[r²SCAN] ZrNH (space group P-62m): energy of the ZrBeSi-type phase relative to this phase = 127 meV/atom